DFT results

CuCoHfS4 [Imma] was studied in r2SCAN, where its nearest-neighbour Cu–S distance equals 2.27 angstrom, its nearest-neighbour Co–S distance equals 2.34 angstrom and its nearest-neighbour Hf–S distance equals 2.51 angstrom.

Within r²SCAN+rVV10, Ba4RhCu2Zn [P-6m2] is found to have a nearest-neighbour Cu–Zn distance of 2.54 angstrom, a nearest-neighbour Rh–Cu distance of 2.54 angstrom and a nearest-neighbour Ba–Cu distance of 3.25 angstrom.

Li2RhSi2 [No. 166] was studied in r2SCAN, where its NN Li–Li separation equals 2.48 angstrom and its nearest-neighbour Rh–Si distance equals 2.49 angstrom.

Within r2SCAN, TiV2Mn [Immm] is found to have a nearest-neighbour V–Mn distance of 2.48 angstrom and a nearest-neighbour Ti–Mn distance of 2.55 angstrom.

Within r²SCAN+rVV10, Tl5In2GaSe8 [P-42m] is found to have a nearest-neighbour Ga–Se distance of 2.46 angstrom, a nearest-neighbour In–Se distance of 2.62 angstrom, a nearest-neighbour Tl–Se distance of 2.68 angstrom and a NN Tl–Tl separation of 3.39 angstrom.

Within r²SCAN+rVV10, C5H8IN3 [No. 14] is found to have a nearest-neighbour H–N distance of 1.02 angstrom, a nearest-neighbour C–H distance of 1.08 angstrom, a nearest-neighbour C–N distance of 1.33 angstrom and a nearest-neighbour H–I distance of 2.66 angstrom.

Within r2SCAN, ordered Mg0.25Zn0.75 [No. 194] is found to have a NN Zn–Zn separation of 2.58 angstrom and a nearest-neighbour Mg–Zn distance of 2.73 angstrom.

LaNiRhAs2 [No. 129] was studied in r2SCAN, where its nearest-neighbour Ni–As distance equals 2.39 angstrom, its nearest-neighbour Rh–As distance equals 2.54 angstrom and its nearest-neighbour La–As distance equals 3.18 angstrom.

Within r2SCAN, MnAuZn2 [No. 216] is found to have a nearest-neighbour Au–Zn distance of 2.69 angstrom, a nearest-neighbour Mn–Au distance of 2.69 angstrom and a nearest-neighbour Mn–Zn distance of 2.69 angstrom.

Within r2SCAN, Pt3AuSi6 [No. 166] is found to have a nearest-neighbour Pt–Si distance of 2.41 angstrom and a nearest-neighbour Pt–Au distance of 2.69 angstrom.

Cu10Te4S13 [No. 8] was studied in r2SCAN, where its nearest-neighbour Cu–S distance equals 2.21 angstrom and its nearest-neighbour Te–S distance equals 2.37 angstrom.

Within r2SCAN, Mg3PdGa12 [No. 123] is found to have a NN Ga–Ga separation of 2.78 angstrom, a nearest-neighbour Pd–Ga distance of 2.78 angstrom and a nearest-neighbour Mg–Ga distance of 2.91 angstrom.

Cr2Pt9Ag [No. 123] was studied in r2SCAN, where its nearest-neighbour Cr–Pt distance equals 2.72 angstrom, its NN Pt–Pt separation equals 2.74 angstrom and its nearest-neighbour Pt–Ag distance equals 2.78 angstrom.

Within r2SCAN, YMg2Pd4Zn [R-3m] is found to have a nearest-neighbour Pd–Zn distance of 2.55 angstrom, a nearest-neighbour Mg–Pd distance of 2.65 angstrom and a nearest-neighbour Y–Pd distance of 2.90 angstrom.

Within r2SCAN, Ca4In3 [No. 166] is found to have a nearest-neighbour Ca–In distance of 3.28 angstrom.

Within r²SCAN+rVV10, NaAuBr4·2H2O [No. 62] is found to have a nearest-neighbour O–H distance of 0.97 angstrom, a nearest-neighbour Na–O distance of 2.40 angstrom and a nearest-neighbour Au–Br distance of 2.44 angstrom.